Calculated properties

1. AlGa7As8 [F-43m, #216], interstitial F, chemically ordered alloy: r2SCAN meta-GGA fluorine Bader net charge at a total defect charge of +1 -0.86 e, fluorine Bader net charge at a total defect charge of -1 -0.93 e
2. galena (lead sulfide) [Fm-3m, #225], substitutional F impurity at the S site: r2SCAN+rVV10 fluorine Bader net charge at a total defect charge of +1 -0.82 e